With vdW-DF-C09, we obtain for the (010) surface of orthorhombic TaTiO4 (space group Cmmm) (3.4 Å film) a net spin moment of 0.17 μ_B/atom.
With DFT-PBEsol, we obtain for monoclinic ordered Zr0.5Ti0.5O2 (space group C2/m) a volume per atom of 12.7 Å^3/atom.
Calculations on rhombohedral ordered Sn0.25Si0.75C (space group R3m) with DFT-PBE yield a hole effective mass mh* harmonically averaged over directions of 0.556 m₀, a G_VRH of 142.7 GPa, a Young's modulus E in the Hill approximation of 339.3 GPa, a c11 of 393.6 GPa and a c12 of 83.45 GPa.
Calculations on a Va_Nb⁰ center in tetragonal Ti2NbN3 (space group I4/mmm) (30-atom cell) with DFT-PBE yield a DOS near EF (about ±0.4 eV) of 0.402 states/eV per atom.